Computed values

| formula | symmetry | system | method | remark | result |
|---|---|---|---|---|---|
| Ti2AlC | P63/mmc | Pt migration by the vacancy mechanism, on Al's site, paired with a vacancy of Al | PBEsol on r2SCAN geometries | not checked against measurements | impurity–vacancy binding energy (positive if attractive) 0.23 eV |
| monoclinic HfO<sub>2</sub> | P2<sub>1</sub>/c, monoclinic | Al<sub>Hf</sub>-Sn<sub>Hf</sub>, charge 0, spin 1/2, about C1 symmetry, nucleus: Al with 6 O at 1.85 to 2.11 Å, part of the defect, 2.11 Å from the atom with the most spin | HSE06 hybrid DFT | a lower, rearranged state exists; the isotropic part lacks core polarization | smallest-magnitude principal value of the ²⁷Al hyperfine tensor -13.1 MHz; aluminum-27 A-tensor principal value ranked second by magnitude -15.7 MHz; largest-magnitude principal component of A(²⁷Al) -15.7 MHz |
| SiH(NMe2)3 adsorbed on fluorinated anatase TiO2(101), with 5.2 terminal F and 5.2 bridging F per nm² | - | coverage 0.86 per nm², intact | r2SCAN+rVV10 | the gap nearly closes, so it's sensitive to the cell and method; at best metastable, as a reacted form is lower in r2SCAN+rVV10 | adsorbate net charge from Bader analysis 0.61 e; ΔE<sub>vac</sub> on adsorption -2.24 eV; absolute Hirshfeld spin moment of the adsorbate 0.57 μ_B |
| hydroxylated α-Al<sub>2</sub>O<sub>3</sub>(0001) with a bridging OH density of 15.3 nm⁻² | - | band of the torsion of CH3 bonded to Al (one mode per cell) at the reacting site after the step O-SiMe3* + Al2Me6 → O-Al2Me5* + SiMe4 (earlier: SiMe3(NMe2) binds at O-H and loses NMe2 as HNMe2), 1.4 nm² surface cell | r2SCAN+rVV10 | the product may have lower forms; less sure, as it couples to atoms that were held | relative weight of the specified vibration in the band 65 % |
| α-cristobalite SiO<sub>2</sub>(101) with a single-silanol density of 4.9 nm⁻² | - | reaction O-SiH3* + Me2NNH2 → O-SiH2(NHNMe2)* + H2 (co-reactant's ligand exchange; following O-H* + SiH3(NiPr2) → O-SiH3* + HNiPr2; the grafted Si is bonded to one O of the surface), cell area 1.63 nm² | HSE06-D3(BJ)//r2SCAN+rVV10 | - | calculated energy gap of the unreacted thin slab including surface states 7.51 eV; vacuum-aligned highest occupied eigenvalue of the initial slab -8.86 eV; lowest unoccupied orbital energy of the unreacted slab on the vacuum scale -1.35 eV; calculated thin-slab band gap including surface states at the transition state 5.71 eV; calculated thin-slab band gap with surface states for the product surface after any gaseous product has desorbed 5.39 eV; ε<sub>HOMO</sub> of the product slab relative to the vacuum level after removal of any volatile product -6.53 eV |
| w-AlN | - | Be<sub>Al</sub>-Li<sub>Al</sub>, charge -1, spin 1, about C1 symmetry, nucleus: Al with 4 N at 1.87 to 1.91 Å, 4.58 Å from the atom with the most spin | PBEsol on HSE06 geometries | - | ²⁷Al C<sub>Q</sub> 5.05 MHz; net spin within the atom's Voronoi cell -0.001 electrons |
| H<sub>3</sub>PO<sub>4</sub> pathway for Si–O cleavage of the SiO_xN_y model cluster Si(OSiH<sub>3</sub>)<sub>2</sub>(NH<sub>2</sub>)-OSiH<sub>3</sub> in water | - | 3 extra explicit H2O, [etchant] = 1 M, associative pathway | B3LYP-D4/C-PCM | this method missed its lab check; probably overstates the barrier, as another protonated group would leave first; rough, as its top isn't a saddle | ΔG(lower → upper point) at T = 25 °C using the barrier-determining pair from ωB97M-V 39.5 kJ/mol |
| amorphous indium gallium zinc oxide with an atomic ratio of In:Ga:Zn = 3:2:1 | - | In atom (bonded to 5 O at 2.07 to 2.24 Å), quenched, defect-free, sample ID 7 | HSE06 on r2SCAN geometries | such values missed their lab check, which had only other elements; a learned potential made the glass | C_Q (e²qQ/h) of ¹¹⁵In 369 MHz |
| amorphous indium gallium zinc oxide with an atomic ratio of In:Ga:Zn = 3:1:1 | - | In atom (bonded to 5 O at 2.09 to 2.20 Å), quenched, defect-free, sample ID 6 | HSE06 on r2SCAN geometries | such values missed their lab check, which had only other elements; a learned potential made the glass | C_Q (e²qQ/h) of ¹¹⁵In 317 MHz |
| Cl diffusion along the coincidence interface of Cu(111) with C-terminated 3C-SiC(-1-1-1) | - | 13:9 surface unit cells, twist angle 13.9°, in-plane strain in SiC of -1.4% and -1.4% | RPBE | the same calculation in r2SCAN missed its lab check; an idealized interface | segregation energy relative to the most stable site in bulk Cu (negative = favourable) -0.97 eV |
| gaseous [InBr3]2 | - | name: indium tribromide dimer | binary-encounter-Bethe (BEB) theory on G0W0 levels//ωB97X-D3(BJ) | not checked against measurements | total ionisation cross section σ<sub>ion</sub> for 12 eV electrons 1.15 Å²; total ionisation cross section σ<sub>ion</sub> for 15 eV electrons 6.47 Å²; total ionisation cross section σ<sub>ion</sub> for 20 eV electrons 14.5 Å²; total ionisation cross section σ<sub>ion</sub> for 30 eV electrons 24.0 Å²; total ionisation cross section σ<sub>ion</sub> for 50 eV electrons 30.8 Å²; total ionisation cross section σ<sub>ion</sub> for 70 eV electrons 31.6 Å² |
| amorphous Ga-Zn oxide (Ga:Zn = 5:1) | - | Zn atom (bonded to 4 O; 2.97 Å from the defect) at interstitial H (charge -1; as a hydroxyl; nearest metals Zn at 2.2 Å, Ga at 2.6 Å, Ga at 2.7 Å, Ga at 2.8 Å and Ga at 2.9 Å) | HSE06 on r2SCAN geometries | such values missed their lab check; a learned potential made the glass; metals trap two of the electrons; includes a lasting rearrangement of the glass | nuclear quadrupole coupling constant C_Q of ⁶⁷Zn 16.1 MHz |